Simulation summary

| Crystal | Case | Theory | Remark | Result |
|---|---|---|---|---|
| short-circuited Pd(111)/wurtzite Ga₀.₆₇Sc₀.₃₃N(0001)/Pd(111) capacitor | 8 cation planes, ordered zigzag-chain alloy, strained fcc Pd (film lattice), sharp single-domain model, interface the polarization arrow points at | r²SCAN+rVV10 | not checked against measurements | areal density of Ga(film)–Pd(electrode) contacts 14.1 per nm²; shortest Ga(film)–Pd(electrode) distance 2.47 Å; average Ga(film)–Pd(electrode) bond length 2.67 Å; areal density of Sc(film)–Pd(electrode) contacts 14.1 per nm²; shortest Sc(film)–Pd(electrode) distance 2.53 Å; average Sc(film)–Pd(electrode) bond length 3.10 Å |
| (1̄11)-oriented monoclinic HfO₂ with a bare surface | band of the antisymmetric Si-Cl stretch of Cl bonded to Si (one mode per cell) at the reacting site after the step SiCl4 → SiCl3* + Cl*, 1.3 nm² surface cell | r²SCAN+rVV10 | not checked against measurements; the product may have lower forms | absolute IR intensity A per cell (E-field perpendicular to the surface) 8.0 km/mol |
| reaction Ru(acac)2(CO)2(g) + Al(CH3)3(g) → RuAl(s) + 9/4 CHCCCH(g) + 6 CO(g) + 37/4 H2(g) | acac: acetylacetonate | ωB97M-V with measured sublimation enthalpies and rev-vdW-DF2's formation energy of the solid | this method missed its lab check | ΔHr at 298 K 15.19 eV |
| additional niobium atom in the amorphous Ta₄N matrix | largest-void insertion with ionic relaxation, mean of the per-site values | RPBE on r²SCAN geometries | the same calculation in r2SCAN missed its lab check; a learned potential made the glass; single hops understate the barrier to diffusion | single-hop diffusion barrier, easiest hop 2.21 eV; E_sol at the TS of the minimum-barrier hop (vs. bulk Nb) 2.35 eV |